Simulation summary

Task: estimate the r²SCAN result for trigonal Y$_2$Rh$_3$In (space group P$\bar{3}$m1).
Answer: formation energy from the elements -0.82 eV per atom

Q: What does r²SCAN give for cubic LuBe$_{13}$ (space group Fm$\bar{3}$c)?
A: The C$_{abs}$/V of a small sphere in water (400–700 nm) is 15 μm²/μm³ and the C$_{abs}$/V of a small sphere in water (700–1350 nm) is 8.3 μm²/μm³.

Q: What does r2SCAN+rVV10 give for orthorhombic Cs$_2$Sb (space group Pnma)?
A: The average Bader volume per Cs atom is 41.4 Å3 and the average Bader volume per Sb atom is 58.4 Å3.

Q: What does r2SCAN+rVV10 give for monoclinic Li$_2$Sn$_3$Br$_8$ (space group C2/m)?
A: The ⟨q$_{Bader}$⟩(Li) is 0.90 e, the ⟨q$_{Bader}$⟩(Sn) is 1.20 e and the ⟨q$_{Bader}$⟩(Br) is -0.68 e.

Task: estimate the r²SCAN result for Na4BaPd3F12 (space group Im-3).
Answer: average Bader volume per Na atom 7.4 Å3, average Bader volume per Ba atom 23.0 Å3, average Bader volume per Pd atom 17.7 Å3 and average Bader volume per F atom 13.9 Å3

Q: What does r²SCAN give for monoclinic Cs$_3$Cr$_2$O$_8$H (space group C2/c)?
A: The chromium electric field gradient (V$_{zz}$) is 2.21 ×10²¹ V/m², the η$_Q$(Cr) is 0.03, the Cr quadrupolar coupling magnitude is 8.01 MHz, the position of the highest-frequency peak in the chromium NQR spectrum is 4.00 MHz, the hydrogen electric field gradient (V$_{zz}$) is 0.51 ×10²¹ V/m² and the η$_Q$(H) is 0.23.

Q: What does r2SCAN + spin-orbit coupling give for tetragonal MgZnSn$_2$As$_4$ (space group I$\bar{4}$)?
A: The SO split-off energy is 0.30 eV, the valence-band spin splitting Δ$_v$ is 1 meV, the coefficient α of the SOC-induced valence-band spin splitting is 0.10 eV Å, the conduction band spin-splitting energy is 0.00 meV and the SOC-induced spin-splitting parameter α (conduction band) is 0.09 eV Å.

Task: estimate the r²SCAN result for orthorhombic Y$_6$ZnIn$_5$ (space group Cmmm).
Answer: (ρλ)_max (worst transport axis) 31.7 ×10⁻¹⁶ Ω m²

Task: estimate the r2SCAN+rVV10 result for monoclinic Ag$_2$ScTe$_3$ (space group P2$_1$/m).
Answer: occupation n_4d per Ag atom 9.8, centroid of the occupied Ag 4d PDOS (E$_F$ = 0) -4.39 eV, occupation n_3d per Sc atom 1.8, centroid of the occupied Sc 3d PDOS (E$_F$ = 0) -1.77 eV, occupation n_5s per Te atom 1.9 and centroid of the occupied Te 5s PDOS (E$_F$ = 0) -10.74 eV

Q: What does r²SCAN give for orthorhombic Sm$_3$NS$_3$ (space group Pnma)?
A: The nitrogen electric field gradient (V$_{zz}$) is 1.01 ×10²¹ V/m², the η$_Q$(N) is 0.62, the N quadrupolar coupling magnitude is 0.501 MHz and the position of the highest-frequency peak in the nitrogen NQR spectrum is 0.454 MHz.

Q: What does r²SCAN give for tetragonal V$_3$Al (space group P4/mmm)?
A: The partial DOS of V 3d states at E$_F$ per eV and V atom is 0.46 and the partial DOS of Al 3p states at E$_F$ per eV and Al atom is 0.051.

Q: What does r²SCAN give for orthorhombic CaAg$_2$Au (space group Cmcm)?
A: The real dielectric function ε$_1$(633 nm) is -11 and the imaginary dielectric function ε$_2$(633 nm) is 15.